Simulation summary

| formula | space group | theory | remark | result | observed |
|---|---|---|---|---|---|
| LaFeSnH | P4/nmm, tetragonal | DFT (r2SCAN) | - | maximum local moment m_max 3.00 Bohr magnetons; net magnetization 0.00 T; magnitude of the spin polarisation P at the Fermi energy 0.0 %; energy change from FM to the most stable non-FM ordering -112 meV per magnetic atom | - |
| Li7Cr2O2F9 | C2/m, monoclinic | r2SCAN+rVV10 | - | maximum local moment m_max 2.36 Bohr magnetons; net magnetization 0.00 T; energy change from FM to the most stable non-FM ordering -20 meV per magnetic atom | - |
| Co2SnGeS6 | P4_2cm, tetragonal | DFT (r2SCAN) | - | maximum local moment m_max 2.21 Bohr magnetons; net magnetization 0.00 T; energy change from FM to the most stable non-FM ordering -136.5 meV per magnetic atom | - |
| trirutile Cr2WO6 | - | r2SCAN+rVV10 | - | maximum local moment m_max 2.35 Bohr magnetons; net magnetization 0.00 T; energy change from FM to the most stable non-FM ordering -24 meV per magnetic atom | ordered moment = 2.1 μB (tetragonal, for Cr, neutron diffraction) |
| MgNiO2 | P2/m | r2SCAN+U | - | maximum local moment m_max 1.70 Bohr magnetons; net magnetization 0.00 T; energy change from FM to the most stable non-FM ordering -8 meV per magnetic atom | - |
| FeNiP | P-62m, hexagonal | DFT (r2SCAN) | - | maximum local moment m_max 2.63 Bohr magnetons; net magnetization 0.00 T; magnitude of the spin polarisation P at the Fermi energy 0.0 %; energy change from FM to the most stable non-FM ordering -65 meV per magnetic atom | - |
| CuNi2TeO6 | P-1 | DFT (r2SCAN) | - | maximum local moment m_max 1.63 Bohr magnetons; net magnetization 0.00 T; energy change from FM to the most stable non-FM ordering -29 meV per magnetic atom | - |
| Li4GdCd4 | I4/mmm, tetragonal | DFT (r2SCAN) | - | maximum local moment m_max 7.43 Bohr magnetons; net magnetization 0.00 T; magnitude of the spin polarisation P at the Fermi energy 0.0 %; energy change from FM to the most stable non-FM ordering -6 meV per magnetic atom | - |
| RbVO2 | I-42d | r2SCAN+rVV10 | - | maximum local moment m_max 1.45 Bohr magnetons; net magnetization 0.35 T; magnitude of the spin polarisation P at the Fermi energy 100 %; energy change from FM to the most stable non-FM ordering 14 meV per magnetic atom | - |
| RbAgNi2F6 | R32 | DFT (r2SCAN) | - | maximum local moment m_max 1.69 Bohr magnetons; net magnetization 0.00 T; energy change from FM to the most stable non-FM ordering -99 meV per magnetic atom | - |
| Li2MnF4 | Fd-3m | r2SCAN+U | - | maximum local moment m_max 4.06 Bohr magnetons; net magnetization 0.00 T; energy change from FM to the most stable non-FM ordering -9 meV per magnetic atom | - |
| Rb2Fe4O9 | R-3m | DFT (r2SCAN) | the magnetic order is undecided | maximum local moment m_max 3.11 Bohr magnetons; net magnetization 0.10 T; magnitude of the spin polarisation P at the Fermi energy 100 %; energy change from FM to the most stable non-FM ordering -47 meV per magnetic atom | - |